Calculated properties

1. α-Al2O3, nickel in an interstitial position, charge +1, spin 1/2, about Ci symmetry, nucleus: O with 4 Al at 1.87 to 2.04 Å and 1 Ni at 2.13 Å, 2.13 Å from the atom with the most spin, mean of 2 alike: HSE isotropic ¹⁷O hyperfine coupling a 6.42 MHz, axial ¹⁷O hyperfine coupling b (A∥ = a + 2b) -0.73 MHz, quadrupole coupling eQVzz/h of ¹⁷O 1.90 MHz, field-gradient asymmetry η 0.72, net spin on the atom (in its Voronoi cell) -0.006 electrons, net s spin on the atom (in its PAW sphere) -0.001 electrons
2. ferroelectric orthorhombic HfO2, yttrium–lanthanum defect pair (Y_Hf–La_Hf), charge -1, spin 1/2, about C1 symmetry, nucleus: O with 1 Hf at 2.06 Å, 1 O at 2.12 Å, 1 Y at 2.23 Å and 1 La at 2.29 Å, with the most spin: HSE (remark: this charge is never the stable one; the electron may be partly the host's own) isotropic ¹⁷O hyperfine coupling a -57.2 MHz, axial ¹⁷O hyperfine coupling b (A∥ = a + 2b) -91.6 MHz, quadrupole coupling eQVzz/h of ¹⁷O -9.79 MHz, field-gradient asymmetry η 0.14, net spin on the atom (in its Voronoi cell) 0.560 electrons, net s spin on the atom (in its PAW sphere) 0.011 electrons
3. monoclinic ZrO2 (P21/c), C on O's site next to Si on Zr's site, charge +1, spin 1/2, on the O site with 4 Zr at a mean 2.21 Å, about C1 symmetry, nucleus: O with 1 Si at 1.65 Å and 2 Zr at 2.13 to 2.20 Å, 2.68 Å from the atom with the most spin: PBEsol on HSE06 geometries (remark: this charge is never the stable one) isotropic ¹⁷O hyperfine coupling a -4.01 MHz, axial ¹⁷O hyperfine coupling b (A∥ = a + 2b) -1.59 MHz, quadrupole coupling eQVzz/h of ¹⁷O -2.78 MHz, net spin on the atom (in its Voronoi cell) 0.011 electrons
4. bixbyite Y2O3, calcium–calcium defect pair (Ca_Y–Ca_Y), charge -1, spin 1/2, on the Y site with 6 O at a mean 2.28 Å and the Y site with 6 O at a mean 2.28 Å, about C1 symmetry, nucleus: O with 3 Y at 2.24 to 2.27 Å and 1 Ca at 2.38 Å, 2.98 Å from the atom with the most spin: r2SCAN on HSE06 geometries (remark: this charge is never the stable one; in a test radical the isotropic part was over 25% off the all-electron value) isotropic ¹⁷O hyperfine coupling a -7.70 MHz, axial ¹⁷O hyperfine coupling b (A∥ = a + 2b) -8.89 MHz
5. beta-Ga2O3 (C2/m), Ca on Ga's site next to interstitial Ga, charge +1, spin 1/2, on the Ga site with 6 O at a mean 2.00 Å, about C1 symmetry, nucleus: O with 4 Ga at 1.89 to 2.11 Å, 1.89 Å from the atom with the most spin: HSE (remark: this charge is never the stable one) isotropic ¹⁷O hyperfine coupling a -74.1 MHz, axial ¹⁷O hyperfine coupling b (A∥ = a + 2b) -10.0 MHz, quadrupole coupling eQVzz/h of ¹⁷O 1.85 MHz, field-gradient asymmetry η 0.51, net spin on the atom (in its Voronoi cell) 0.066 electrons, net s spin on the atom (in its PAW sphere) 0.008 electrons
6. MgO (Fm-3m), Sc on Mg's site, charge 0, spin 1/2, about D4h symmetry, nucleus: O with 5 Mg at 2.02 to 2.11 Å and 1 Sc at 2.21 Å, 2.21 Å from the atom with the most spin, mean of 4 alike: r2SCAN on HSE06 geometries (remark: a mean over unlike nuclei or directions; another electronic state than HSE06's; not a gapped ground state in this method; in a test radical the isotropic part was over 25% off the all-electron value) isotropic ¹⁷O hyperfine coupling a -8.25 MHz, axial ¹⁷O hyperfine coupling b (A∥ = a + 2b) 0.84 MHz
7. A-La2O3, hydrogen–vacancy defect pair (H_i–v_O), charge -3, spin 1, on the O site with 4 La at a mean 2.39 Å, about C3v symmetry, nucleus: O with 4 La at 2.30 to 2.50 Å, 2.5 Å from the atom with the most spin, mean of 3 alike: HSE (remark: not fully relaxed) isotropic ¹⁷O hyperfine coupling a -1.70 MHz, axial ¹⁷O hyperfine coupling b (A∥ = a + 2b) -1.45 MHz, quadrupole coupling eQVzz/h of ¹⁷O -1.39 MHz, field-gradient asymmetry η 0.72, net spin on the atom (in its Voronoi cell) 0.107 electrons, net s spin on the atom (in its PAW sphere) 0.001 electrons
8. rutile GeO2 (P4_2/mnm), technetium substitutional on germanium, charge +1, spin 1, about C2h symmetry, nucleus: O with 1 Tc at 1.91 Å and 2 Ge at 1.91 Å, 1.91 Å from the atom with the most spin, mean of 2 alike: DD-PBE0 on HSE06 geometries (remark: the ground state is unsure) isotropic ¹⁷O hyperfine coupling a 3.42 MHz, axial ¹⁷O hyperfine coupling b (A∥ = a + 2b) 2.73 MHz, quadrupole coupling eQVzz/h of ¹⁷O 4.42 MHz, net spin on the atom (in its Voronoi cell) 0.006 electrons